rev-vdW-DF2//r2SCAN+rVV10 run on silicon (100)-(2×1) with a single chlorine on each dimer atom, etch step (*Ge)2(*GeCl)SiCl + HCl(g) → (*Ge)2SiCl2 + *GeHCl (HCl breaking the Si-Ge dimer bond; Ge in place of three of the site's Si neighbours), 1.18 nm² supercell (remark: r2SCAN+rVV10 missed its lab check on barriers) finished: E(TS) − E(adsorbed state) = 1.62 eV, E_TS relative to the separated reactants = 1.45 eV, activation energy of the reverse reaction = 1.32 eV
RPBE//r2SCAN+rVV10 run on amorphous SiO2 with 4.1 OH per nm², etch step (*O)Si(OH)3 + H2O(g) → *OH + Si(OH)4(g) (H2O breaking the last Si-O back bond, with a neighbouring group of the surface as the proton's relay; once the site has reacted with 2 H2O), at the Si that starts bonded to O at 1.62, O at 1.63, O at 1.63 and O at 1.63 Å, whose 1.63 Å bond breaks, 1.45 nm² cell (remark: r2SCAN+rVV10 missed its lab check on barriers; one patch of a glass that a learned potential made; one site of one small amorphous model; the surface is metastable, as it has a lower form) finished: E_act (adsorbed reactants → TS) = 1.79 eV, E_TS (relative to separated reactants) = 1.43 eV, energy barrier for the back reaction from the adsorbed product complex = 1.48 eV
r2SCAN+rVV10 run on amorphous HfO2 with 6.7 F per nm², ligand transfer F* + SiCl4 → Cl* + SiFCl3, which hands Cl to a top Hf atom (originally bonded to 5 F and 1 O), 1.19 nm² cell (remark: this method missed its lab check on barriers; one patch of a glass that a learned potential made; the surface is metastable, as it has a lower form) finished: E(TS) − E(adsorbed state) = 0.79 eV, E_TS relative to the separated reactants = 0.13 eV, energy barrier of the back reaction from the adsorbed products = 0.76 eV, effective barrier including desorption, defined as the largest rise from any state to a later state = 0.79 eV
RPBE//r2SCAN+rVV10 run on clean Si(001)-2×1, with its top two layers of Ge, reaction PH3(g) → PH2* + H* (dissociative adsorption) at the two atoms of one dimer (bare Ge and bare Ge), 2.36 nm² cell (remark: r2SCAN+rVV10 missed its lab check on barriers) finished: barrier height referenced to the adsorbed state = 0.95 eV, TS energy vs. separated reactants = 0.57 eV, activation energy of the reverse reaction = 1.34 eV
ωB97M-V//r2SCAN+rVV10 run on otherwise H-saturated 4H-SiC(11-20), reaction SiH3* → SiH2* + H* (decomposition of an adsorbed fragment; the group's H moves to a surface C atom that is bonded to its site) at two bonded surface atoms (Si-SiH3 and bare C), 1.07 nm² supercell (remark: r2SCAN+rVV10 missed its lab check on barriers) finished: activation energy = 1.29 eV, activation energy of the reverse reaction = 1.92 eV
RPBE//r2SCAN+rVV10 run on fluorinated monoclinic ZrO2(-111), with 18.0 F per nm², ligand transfer F* + HI → I* + HF, which hands I to a top Zr atom (originally bonded to 5 F and 3 O), 1.33 nm² cell (remark: r2SCAN+rVV10 missed its lab check on barriers; a lower path may exist; the starting site has a lower form; the surface is metastable, as it has a lower form) finished: E(TS) − E(adsorbed state) = 1.31 eV, E_TS relative to the separated reactants = 1.58 eV, energy barrier of the back reaction from the adsorbed products = 0.28 eV, effective barrier including desorption, defined as the largest rise from any state to a later state = 1.58 eV